DFT results

According to r²SCAN, LiEu2Ge3 (Pnnm) has a plasma energy of 1.48 eV, an rms band velocity at the Fermi level of 1.86 ×10⁵ m/s, a figure of merit ρ_0λ of 46.0 ×10⁻¹⁶ Ω m², a lowest Drude plasma frequency of 0.30 eV, a largest principal value of ω_p of 2.32 eV and a ρ × λ (best axis) of 19.2 ×10⁻¹⁶ Ω m².
At the r²SCAN level, Rh12Ir3Pt (P4/mmm) shows a ρλ product along the least favorable axis of 5.52 ×10⁻¹⁶ Ω m².
At the r²SCAN level, Sr2AgIn3Ga4 (P-4m2) shows a perceptual lightness L* of 81, an a* (CIELAB colour) of -3, a b* value of 2 and a chroma (C*_ab) of 4.
At the HSE06 level, C12H16Cl2N4O5 (P-1) shows a theoretical lowest direct bandgap of 3.67 eV and a theoretical electronic band gap E_g with SOC included of 3.64 eV.